Relaxed structures from a DFT study of the Ga vacancy at the Ga core of the 90° Shockley partial in GaSb (F-43m)

They can include metastable forms and reference structures, such as a clean host or a free molecule. Learned potentials proposed many of the starting structures, and made any amorphous part.

The defect in the dipole's cell (Ga287Sb288, charge -3), relaxed in r2SCAN:
575
Lattice="21.2393 -21.3152 0.0118 23.7565 21.3152 -0.032 0 0 17.3492" pbc="T T T"
Sb 22.136 -18.21 0.03
Ga 24.612 -17.308 0.036
Sb 16.95 -14.675 0.015
Sb 24.495 -14.65 0.021
Ga 19.462 -13.773 0.019
Ga 26.96 -13.71 0.018
Sb 11.874 -11.126 0.026
Sb 19.435 -11.108 0.014
Sb 26.924 -11.067 0.005
Ga 21.946 -10.217 0.01
Sb 21.982 -7.556 0.006
Sb 29.433 -7.542 -0.006
Ga 16.976 -6.66 -0.001
Ga 24.488 -6.654 0.002
Ga 31.927 -6.688 0.008
Ga 9.371 -6.553 0.033
Sb 39.241 -4.117 0.003
Sb 17.083 -3.997 -0.003
Sb 24.603 -3.996 0.001
Sb 31.995 -4.048 0.017
Sb 9.339 -3.864 0.041
Ga 4.194 -3.095 0.04
Ga 19.632 -3.124 -0.007
Ga 27.11 -3.086 -0.003
Sb 19.941 -0.472 -0.004
Sb 27.381 -0.434 -0.004
Ga 22.467 0.448 -0.012
Sb 38.303 2.998 -0.008
Sb 15.292 3.148 -0.01
Sb 22.808 3.096 -0.008
Sb 30.371 3.1 0.006
Sb 8.31 3.161 0.02
Ga 32.98 3.921 0.044
Ga 25.339 4.011 0
Ga 40.799 3.977 -0.014
Ga 10.746 4.111 0.022
Sb 17.992 6.613 -0.008
Sb 33.053 6.61 0.026
Sb 25.482 6.672 -0.001
Ga 20.487 7.518 -0.01
Ga 35.601 7.484 -0.006
Ga 28.008 7.567 0.008
Sb 20.553 10.176 -0.005
Sb 28.071 10.236 0.002
Ga 15.614 11.052 0.017
Ga 23.044 11.09 -0.008
Ga 30.596 11.136 0.016
Sb 15.596 13.682 0.048
Sb 23.035 13.749 -0.009
Sb 30.607 13.816 0.006
Ga 18.069 14.569 -0.007
Ga 25.529 14.655 -0.006
Sb 25.451 17.314 -0.007
Ga 20.43 18.17 -0.011
Ga 34.488 -3.228 0.086
Sb 3.857 -0.437 0.14
Ga 1.305 0.452 0.062
Sb 34.91 -0.633 0.248
Ga 9.037 0.557 0.184
Sb 37.568 -0.583 1.997
Sb 30.63 -11.065 2.149
Ga 13.176 -6.562 2.121
Sb 13.202 -3.883 2.092
Ga 15.786 -3.059 2.128
Sb 31.056 -0.476 2.112
Sb 16.055 -0.404 2.106
Ga 18.638 0.428 2.108
Ga 42.553 0.455 2.145
Sb 11.751 2.921 2.136
Sb 19.053 3.069 2.146
Ga 9.424 7.625 2.114
Sb 18.374 -18.213 2.177
Ga 20.866 -17.308 2.19
Sb 20.746 -14.653 2.184
Sb 28.2 -14.604 2.169
Ga 15.639 -13.824 2.185
Ga 23.241 -13.762 2.184
Sb 15.644 -11.131 2.178
Sb 23.201 -11.105 2.176
Ga 33.134 -10.256 2.157
Ga 10.619 -10.175 2.197
Ga 18.167 -10.224 2.184
Ga 25.69 -10.198 2.177
Sb 33.132 -7.632 2.158
Sb 10.643 -7.477 2.199
Sb 18.207 -7.549 2.185
Sb 25.718 -7.546 2.169
Ga 35.605 -6.757 2.239
Ga 20.735 -6.668 2.176
Ga 28.213 -6.656 2.161
Sb 20.85 -4.005 2.179
Sb 28.309 -4.004 2.159
Sb 5.522 -3.938 2.21
Ga 38.04 -3.17 2.155
Ga 23.376 -3.102 2.169
Ga 30.805 -3.129 2.171
Sb 23.64 -0.446 2.177
Ga 26.169 0.474 2.16
Sb 34.255 2.964 2.219
Sb 4.62 3.105 2.19
Sb 26.576 3.115 2.171
Ga 36.906 3.811 2.157
Ga 21.566 3.978 2.151
Ga 29.146 3.993 2.187
Ga 7.052 4.069 2.165
Ga 14.089 4.055 2.17
Sb 36.869 6.532 2.156
Sb 21.724 6.637 2.157
Sb 14.301 6.688 2.163
Sb 29.262 6.662 2.178
Ga 16.792 7.517 2.164
Ga 31.814 7.514 2.206
Ga 24.229 7.554 2.163
Sb 16.841 10.158 2.175
Sb 24.299 10.217 2.163
Sb 31.858 10.207 2.184
Ga 19.318 11.062 2.166
Ga 26.807 11.126 2.167
Sb 19.304 13.709 2.167
Sb 26.812 13.792 2.165
Ga 21.775 14.627 2.158
Ga 29.326 14.709 2.175
Sb 21.687 17.279 2.153
Ga 24.154 18.19 2.156
Sb 23.826 20.849 2.169
Sb 35.594 -4.127 2.292
Ga 8.043 -2.979 2.251
Ga 33.597 0.337 2.348
Ga 5.219 0.476 2.257
Sb 7.86 -0.302 2.437
Sb 12.428 -0.301 3.742
Ga 38.773 0.425 4.175
Ga 10.678 4.174 4.184
Sb 16.968 -14.669 4.348
Ga 26.961 -13.756 4.349
Sb 19.447 -11.111 4.345
Sb 26.909 -11.109 4.343
Ga 14.393 -10.181 4.34
Ga 21.955 -10.22 4.344
Ga 29.389 -10.228 4.326
Sb 21.992 -7.56 4.337
Sb 29.389 -7.597 4.331
Sb 14.412 -7.49 4.32
Ga 31.891 -6.821 4.325
Ga 24.495 -6.653 4.336
Ga 16.949 -6.61 4.346
Sb 31.898 -4.207 4.317
Sb 39.24 -4.06 4.335
Sb 24.611 -3.998 4.329
Sb 17.021 -3.933 4.343
Ga 19.588 -3.095 4.336
Ga 27.117 -3.096 4.325
Ga 12.073 -2.87 4.317
Sb 41.333 -0.468 4.285
Sb 19.818 -0.438 4.344
Sb 27.377 -0.443 4.318
Ga 22.393 0.447 4.34
Ga 29.887 0.434 4.271
Ga 1.306 0.457 4.338
Sb 15.367 3.075 4.274
Sb 22.796 3.093 4.321
Sb 38.321 3.064 4.316
Ga 17.852 3.957 4.321
Ga 25.33 4.006 4.329
Ga 40.834 3.984 4.313
Sb 18.005 6.612 4.326
Sb 25.479 6.67 4.33
Sb 10.629 6.787 4.29
Ga 20.493 7.516 4.327
Ga 35.62 7.485 4.332
Ga 13.112 7.609 4.324
Ga 28.006 7.571 4.336
Sb 13.121 10.234 4.333
Sb 20.556 10.169 4.327
Sb 28.075 10.241 4.335
Ga 15.62 11.047 4.342
Ga 23.041 11.09 4.33
Ga 30.602 11.15 4.341
Sb 23.029 13.747 4.327
Sb 30.626 13.834 4.339
Ga 18.068 14.61 4.331
Ga 25.519 14.65 4.328
Sb 25.427 17.307 4.326
Ga 20.443 18.194 4.315
Sb 22.13 -18.209 4.36
Ga 24.608 -17.31 4.367
Sb 24.485 -14.658 4.354
Ga 19.477 -13.774 4.351
Sb 11.878 -11.126 4.359
Ga 9.394 -6.501 4.375
Sb 9.439 -3.799 4.393
Ga 4.158 -3.101 4.359
Sb 3.836 -0.438 4.352
Ga 14.901 0.415 4.357
Sb 30.412 3.062 4.352
Sb 8.216 3.261 4.374
Ga 33.057 3.859 4.413
Sb 33.08 6.568 4.384
Sb 15.614 13.674 4.365
Ga 34.323 -3.277 4.47
Ga 8.837 0.7 4.781
Sb 33.843 -0.679 4.903
Ga 11.116 0.64 5.783
Sb 31.23 -0.636 6.275
Sb 37.754 -0.488 6.411
Sb 11.772 3.177 6.371
Sb 18.363 -18.217 6.526
Ga 20.858 -17.319 6.532
Sb 20.742 -14.66 6.526
Sb 28.177 -14.597 6.544
Ga 15.7 -13.769 6.519
Ga 23.237 -13.77 6.525
Sb 15.676 -11.096 6.504
Sb 23.195 -11.111 6.517
Sb 30.625 -11.067 6.503
Ga 10.622 -10.184 6.529
Ga 18.195 -10.207 6.51
Ga 25.684 -10.207 6.51
Ga 33.12 -10.23 6.515
Sb 25.71 -7.556 6.507
Sb 33.121 -7.604 6.522
Sb 10.638 -7.489 6.535
Sb 18.232 -7.542 6.494
Ga 35.617 -6.79 6.544
Ga 20.755 -6.658 6.501
Ga 28.204 -6.678 6.502
Ga 13.175 -6.575 6.515
Sb 5.446 -3.997 6.527
Sb 20.874 -3.999 6.485
Sb 28.279 -4.034 6.501
Sb 13.218 -3.894 6.506
Ga 30.778 -3.233 6.472
Ga 37.992 -3.156 6.487
Ga 7.94 -3.055 6.523
Ga 23.401 -3.096 6.497
Ga 15.792 -3.018 6.55
Sb 23.695 -0.444 6.479
Ga 26.227 0.473 6.496
Ga 42.562 0.451 6.461
Sb 4.586 3.116 6.539
Sb 19.075 3.074 6.49
Sb 26.582 3.119 6.496
Ga 14.257 4.013 6.458
Ga 21.583 3.976 6.491
Ga 29.146 3.997 6.49
Ga 37.04 3.959 6.52
Ga 7.027 4.08 6.549
Sb 21.729 6.636 6.495
Sb 36.945 6.633 6.503
Sb 14.309 6.665 6.479
Sb 29.261 6.665 6.502
Ga 16.798 7.52 6.492
Ga 24.23 7.546 6.497
Ga 31.808 7.532 6.519
Ga 9.409 7.616 6.471
Sb 16.844 10.16 6.504
Sb 24.291 10.206 6.498
Sb 31.853 10.216 6.509
Ga 19.324 11.061 6.491
Ga 26.795 11.104 6.5
Sb 19.314 13.707 6.485
Sb 26.782 13.763 6.499
Ga 21.781 14.642 6.494
Ga 29.286 14.661 6.497
Sb 21.692 17.299 6.489
Ga 24.164 18.207 6.496
Sb 23.872 20.871 6.494
Sb 35.591 -4.164 6.586
Ga 18.592 0.435 6.552
Ga 4.876 0.454 6.594
Sb 34.513 3.036 6.59
Sb 7.347 -0.439 6.652
Sb 15.988 -0.351 6.664
Ga 35.284 0.454 6.804
Sb 11.058 -0.421 8.253
Sb 39.24 -4.095 8.634
Ga 11.731 -3.015 8.571
Sb 19.99 -0.466 8.629
Sb 27.552 -0.439 8.604
Ga 22.509 0.448 8.649
Ga 38.909 0.394 8.608
Ga 30.171 0.451 8.596
Sb 30.456 3.102 8.635
Ga 10.676 4.103 8.572
Sb 10.632 6.734 8.627
Ga 13.116 7.578 8.645
Ga 18.074 14.581 8.646
Sb 22.113 -18.212 8.714
Ga 24.585 -17.308 8.713
Sb 16.97 -14.664 8.697
Sb 24.482 -14.649 8.702
Ga 19.479 -13.769 8.698
Ga 26.946 -13.706 8.698
Sb 11.882 -11.116 8.701
Sb 19.448 -11.103 8.685
Sb 26.92 -11.062 8.687
Ga 14.41 -10.219 8.68
Ga 21.957 -10.21 8.686
Ga 29.406 -10.17 8.666
Sb 14.456 -7.544 8.651
Sb 21.995 -7.548 8.676
Sb 29.434 -7.529 8.676
Ga 16.99 -6.659 8.67
Ga 31.933 -6.675 8.689
Ga 9.314 -6.625 8.703
Ga 24.502 -6.644 8.678
Sb 9.23 -3.96 8.711
Sb 17.112 -3.998 8.65
Sb 24.627 -3.982 8.669
Sb 31.989 -4.029 8.685
Ga 4.171 -3.101 8.713
Ga 19.658 -3.115 8.665
Ga 27.143 -3.079 8.674
Sb 41.426 -0.468 8.66
Sb 38.339 3.032 8.689
Sb 8.261 3.112 8.682
Sb 22.82 3.099 8.659
Sb 15.488 3.24 8.657
Ga 33.071 3.907 8.704
Ga 25.345 4.008 8.662
Ga 40.837 3.986 8.683
Ga 17.964 4.053 8.658
Sb 33.086 6.603 8.676
Sb 18.048 6.685 8.665
Sb 25.478 6.666 8.667
Ga 35.626 7.501 8.674
Ga 20.532 7.562 8.663
Ga 28.002 7.552 8.669
Sb 13.118 10.208 8.661
Sb 20.573 10.206 8.664
Sb 28.055 10.216 8.671
Ga 15.617 11.035 8.672
Ga 23.058 11.11 8.666
Ga 30.574 11.106 8.676
Sb 15.61 13.661 8.693
Sb 23.036 13.763 8.666
Sb 30.561 13.773 8.672
Ga 25.526 14.66 8.67
Sb 25.435 17.315 8.671
Ga 20.438 18.183 8.659
Ga 34.503 -3.262 8.808
Sb 3.807 -0.446 8.818
Ga 8.595 0.428 8.798
Ga 1.273 0.45 8.75
Ga 14.915 0.675 8.952
Sb 35.009 -0.674 9.209
Ga 12.656 0.674 10.009
Sb 13.242 -3.881 10.691
Sb 37.606 -0.664 10.654
Sb 11.86 3.161 10.712
Sb 28.186 -14.615 10.846
Sb 30.62 -11.066 10.828
Ga 33.116 -10.244 10.839
Sb 25.73 -7.53 10.849
Ga 20.752 -6.667 10.849
Ga 13.187 -6.569 10.777
Ga 28.226 -6.632 10.846
Sb 20.885 -4.003 10.843
Sb 28.338 -3.978 10.848
Ga 38.025 -3.275 10.817
Ga 15.865 -3.062 10.796
Ga 23.412 -3.092 10.841
Sb 16.41 -0.441 10.826
Sb 23.736 -0.442 10.818
Ga 18.891 0.44 10.829
Ga 26.3 0.462 10.795
Sb 19.121 3.098 10.828
Sb 26.6 3.115 10.822
Ga 21.616 3.998 10.833
Ga 29.168 3.98 10.824
Ga 7.031 4.055 10.819
Ga 14.27 4.15 10.796
Sb 36.878 6.538 10.84
Sb 21.746 6.654 10.833
Sb 29.272 6.655 10.828
Sb 14.337 6.762 10.835
Ga 31.816 7.529 10.846
Ga 9.405 7.621 10.785
Ga 16.834 7.558 10.836
Ga 24.245 7.562 10.837
Sb 16.856 10.187 10.846
Sb 24.301 10.221 10.837
Sb 31.858 10.217 10.84
Ga 19.334 11.081 10.833
Ga 26.807 11.12 10.84
Sb 19.31 13.723 10.828
Sb 26.799 13.782 10.842
Ga 21.78 14.638 10.836
Ga 29.309 14.686 10.85
Sb 21.687 17.288 10.83
Ga 24.154 18.197 10.84
Sb 18.373 -18.218 10.886
Ga 20.864 -17.31 10.889
Sb 20.745 -14.654 10.872
Ga 15.648 -13.827 10.867
Ga 23.239 -13.759 10.87
Sb 15.655 -11.137 10.856
Sb 23.204 -11.1 10.856
Ga 10.626 -10.176 10.873
Ga 18.177 -10.231 10.857
Ga 25.693 -10.183 10.858
Sb 18.227 -7.558 10.85
Sb 33.116 -7.617 10.853
Sb 10.645 -7.477 10.864
Ga 35.618 -6.85 10.895
Sb 5.482 -3.964 10.888
Ga 30.847 -3.112 10.871
Ga 7.991 -3.021 10.927
Sb 31.18 -0.465 10.866
Ga 42.556 0.449 10.864
Sb 34.257 3.026 10.93
Sb 4.597 3.101 10.867
Ga 36.913 3.82 10.854
Sb 23.838 20.858 10.885
Sb 35.607 -4.246 10.968
Ga 5.123 0.461 10.968
Sb 7.707 -0.359 11.146
Ga 33.676 0.42 11.202
Sb 12.703 -0.387 12.5
Ga 12.113 -2.979 12.914
Sb 15.409 3.099 12.94
Ga 10.648 4.131 12.902
Sb 10.641 6.758 12.933
Sb 16.946 -14.699 13.035
Sb 24.494 -14.65 13.038
Ga 19.458 -13.788 13.036
Ga 26.969 -13.739 13.028
Sb 11.88 -11.126 13.038
Sb 19.441 -11.122 13.025
Sb 26.927 -11.086 13.019
Ga 14.394 -10.188 13.011
Ga 21.95 -10.222 13.024
Ga 29.409 -10.187 13.007
Sb 21.997 -7.56 13.016
Sb 14.423 -7.495 12.981
Sb 29.43 -7.544 13.013
Ga 31.925 -6.697 13.023
Ga 16.968 -6.641 13.013
Ga 24.501 -6.644 13.016
Ga 9.409 -6.498 13.043
Sb 31.995 -4.058 13.039
Sb 39.252 -4.098 13.007
Sb 17.071 -3.972 13
Sb 24.631 -3.987 13.012
Ga 19.633 -3.106 13.004
Ga 27.142 -3.077 13.018
Sb 19.976 -0.457 13.047
Sb 41.284 -0.481 12.976
Sb 27.438 -0.427 13.009
Ga 38.673 0.327 12.995
Ga 15.179 0.42 12.969
Ga 22.517 0.449 13.012
Ga 29.966 0.474 13.018
Sb 38.267 2.992 13.017
Sb 22.827 3.102 13.004
Sb 30.389 3.112 13.022
Sb 8.206 3.209 13.018
Ga 40.785 3.948 13.012
Ga 17.892 3.979 12.989
Ga 25.357 4.008 12.999
Sb 18.021 6.634 13.004
Sb 33.055 6.641 13.04
Sb 25.494 6.673 13.001
Ga 20.509 7.53 13.001
Ga 35.613 7.484 13.015
Ga 13.114 7.618 12.998
Ga 28.021 7.568 13
Sb 13.116 10.238 13.006
Sb 20.56 10.183 13.002
Sb 28.084 10.242 13.003
Ga 15.625 11.03 13.025
Ga 23.047 11.095 13.007
Ga 30.61 11.153 13.011
Sb 23.03 13.752 13.007
Sb 30.636 13.841 13.01
Ga 18.072 14.583 13.002
Ga 25.522 14.652 13.01
Sb 25.429 17.309 13.01
Ga 20.44 18.19 12.996
Sb 22.144 -18.21 13.053
Ga 24.622 -17.307 13.057
Sb 9.447 -3.788 13.051
Ga 34.468 -3.194 13.122
Ga 4.163 -3.103 13.055
Sb 3.869 -0.437 13.117
Ga 1.329 0.455 13.066
Ga 32.984 3.967 13.079
Sb 15.618 13.648 13.051
Sb 34.988 -0.62 13.256
Ga 8.897 0.656 13.393
Ga 11.198 0.65 14.377
Ga 42.537 0.431 15.142
Sb 11.761 3.196 15.07
Ga 14.238 4.03 15.1
Sb 14.31 6.676 15.146
Ga 9.432 7.592 15.135
Sb 18.358 -18.23 15.204
Ga 20.854 -17.321 15.212
Sb 20.74 -14.661 15.205
Sb 28.196 -14.599 15.209
Ga 15.632 -13.83 15.194
Ga 23.237 -13.765 15.204
Sb 15.644 -11.138 15.179
Sb 23.201 -11.105 15.193
Sb 30.633 -11.084 15.167
Ga 10.625 -10.174 15.206
Ga 18.168 -10.237 15.188
Ga 25.691 -10.191 15.184
Ga 33.118 -10.23 15.188
Sb 18.219 -7.566 15.178
Sb 33.12 -7.605 15.194
Sb 10.653 -7.473 15.208
Sb 25.726 -7.537 15.184
Ga 35.616 -6.809 15.227
Ga 20.743 -6.676 15.179
Ga 13.19 -6.571 15.169
Ga 28.222 -6.636 15.181
Sb 5.495 -3.971 15.208
Sb 20.869 -4.014 15.172
Sb 28.332 -3.984 15.189
Sb 13.25 -3.885 15.163
Ga 38.049 -3.211 15.181
Ga 15.833 -3.069 15.185
Ga 23.395 -3.104 15.175
Ga 30.835 -3.104 15.198
Ga 8.003 -3.018 15.223
Sb 37.575 -0.624 15.194
Sb 23.703 -0.452 15.182
Sb 31.153 -0.462 15.193
Ga 18.686 0.436 15.211
Ga 26.215 0.479 15.168
Sb 34.232 2.979 15.235
Sb 4.63 3.114 15.219
Sb 19.065 3.079 15.173
Sb 26.576 3.125 15.179
Ga 36.878 3.795 15.194
Ga 21.584 3.98 15.172
Ga 29.13 4.017 15.186
Ga 7.071 4.079 15.216
Sb 36.867 6.521 15.18
Sb 21.731 6.641 15.173
Sb 29.257 6.682 15.183
Ga 16.799 7.523 15.172
Ga 24.239 7.547 15.173
Ga 31.799 7.555 15.207
Sb 16.842 10.164 15.196
Sb 24.3 10.209 15.173
Sb 31.854 10.237 15.191
Ga 19.324 11.06 15.172
Ga 26.809 11.11 15.175
Sb 19.308 13.704 15.171
Sb 26.805 13.774 15.175
Ga 21.775 14.637 15.174
Ga 29.316 14.681 15.179
Sb 21.688 17.291 15.169
Ga 24.159 18.203 15.179
Sb 23.855 20.865 15.187
Sb 35.625 -4.202 15.26
Sb 16.098 -0.414 15.272
Ga 5.042 0.464 15.326
Sb 7.586 -0.385 15.443
Ga 33.719 0.323 15.356
Sb 11.767 -0.218 16.906
Ga 14.396 -10.215 17.349
Ga 29.412 -10.184 17.332
Sb 14.44 -7.535 17.33
Ga 11.879 -2.894 17.276
Sb 41.388 -0.489 17.325
Ga 38.87 0.365 17.282
Ga 14.616 0.543 17.334
Ga 29.9 0.468 17.301
Ga 17.83 3.953 17.334
Sb 10.653 6.738 17.303
Ga 13.128 7.577 17.327
Sb 13.128 10.203 17.328
